{"formula": "Ca2Au3Bi", "sg": "P6/mmm", "case": "Ti on the Ca site (next to 12 Au and 2 Ca), 1 of 12 replaced", "xc": "DFT-r2SCAN", "electron spin polarization in an energy window around E_F [%]": 2.42, "largest atomic spin magnetic moment [μB]": 1.217}
{"formula": "rock-salt HfN", "sg": "Fm-3m", "case": "Mn on the Hf site, 3.7% Mn doping", "xc": "DFT-PBEsol", "electron spin polarization in an energy window around E_F [%]": -3.12}
{"formula": "V3Co13", "sg": "Amm2", "xc": "DFT-PBEsol", "remark": "doubtful: the average over energy may be far from the value at the Fermi level itself, and can even change the other way", "electron spin polarization in an energy window around E_F [%]": -23.86}
{"formula": "Co2Te2ClBr", "sg": "Pmm2", "case": "sheet, 2L", "xc": "DFT-HSE06", "remark": "doubtful", "electron spin polarization in an energy window around E_F [%]": 4.77}
{"formula": "Ba2EuTaO6", "sg": "I4/m", "case": "S on the O site (6-fold site), 1 of 18 replaced", "xc": "DFT-r2SCAN", "electron spin polarization in an energy window around E_F [%]": 99.26, "net magnetic moment of the simulation cell (spin only) [μB]": 18}
{"formula": "Cr8N", "sg": "P42/mnm", "case": "neutral vacant N site, calculated in a cell of 36 atoms", "xc": "DFT-r2SCAN", "remark": "doubtful", "electron spin polarization in an energy window around E_F [%]": -18.03, "net magnetic moment of the simulation cell (spin only) [μB]": 1.709, "largest atomic spin magnetic moment [μB]": 2.219}
{"formula": "full-Heusler VCo2Ga", "case": "Ir on the Co site, 25% Ir doping", "xc": "SCAN", "remark": "doubtful: the average over energy may be far from the value at the Fermi level itself, and can even change the other way", "electron spin polarization in an energy window around E_F [%]": 79.58}
{"formula": "Mn2Fe3Pt2Ni3(1 1 0) surface", "sg": "P4mm", "case": "3.7 Å thin film", "xc": "r²SCAN+rVV10", "remark": "not the ground state; doubtful", "electron spin polarization in an energy window around E_F [%]": -56.74}
{"formula": "VPd3", "sg": "Pm-3m", "xc": "DFT-r2SCAN", "electron spin polarization in an energy window around E_F [%]": 58.35, "largest atomic spin magnetic moment [μB]": 1.613}
{"formula": "Ta2VPd9", "sg": "P4/mmm", "case": "neutral Ta vacancy, 24-atom cell", "xc": "DFT-r2SCAN", "remark": "not the ground state", "electron spin polarization in an energy window around E_F [%]": 39.76, "net magnetic moment of the simulation cell (spin only) [μB]": 3.445, "largest atomic spin magnetic moment [μB]": 2.031}
{"formula": "Mg2Rh5CoB2", "sg": "P4/mbm", "case": "neutral vacant Mg site, calculated in a cell of 40 atoms", "xc": "DFT-HSE06", "remark": "doubtful: the cells may be in different spin or electronic states, so their differences needn't come from the stated change", "electron spin polarization in an energy window around E_F [%]": -1.52, "net magnetic moment of the simulation cell (spin only) [μB]": 11.18}
{"formula": "Ba2MnZn2As2O2", "sg": "I4/mmm", "case": "neutral As vacancy, 36-atom cell", "xc": "DFT-HSE06", "remark": "doubtful", "electron spin polarization in an energy window around E_F [%]": -23.42}
{"formula": "Rb2LiVCl6", "sg": "R-3m", "xc": "DFT-r2SCAN", "electron spin polarization in an energy window around E_F [%]": 100, "largest atomic spin magnetic moment [μB]": 1.840}
{"formula": "Ra2ScPtO6", "sg": "Fm-3m", "case": "Ir on the Pt site, 1 of 4 replaced", "xc": "DFT-r2SCAN", "remark": "doubtful", "electron spin polarization in an energy window around E_F [%]": 27.74, "net magnetic moment of the simulation cell (spin only) [μB]": 1.066, "largest atomic spin magnetic moment [μB]": 1.217}
{"formula": "MnAu3", "sg": "P63/mmc", "case": "(0001) surface, 4.7 Å film", "xc": "optPBE-vdW", "remark": "not the ground state; doubtful", "electron spin polarization in an energy window around E_F [%]": -27.47}
{"formula": "CoNi2Cu5(11-20) surface", "sg": "R3m", "case": "3.7 Å thin film", "xc": "r²SCAN+rVV10", "electron spin polarization in an energy window around E_F [%]": -46.77, "largest atomic spin magnetic moment [μB]": 2.099}